In the lab, Mg2B2O5 (P-1) shows a density of 2.92 g/cm³ (triclinic). GGA-PBEsol predicts that triclinic Mg2B2O5 has a theoretical density of 2.91 g/cm³.
r²SCAN predicts that the calcium palladium germanide CaPdGe [P213] has a theoretical density of 5.40 g/cm³ and a N(E_F) of 0.24 per eV per atom.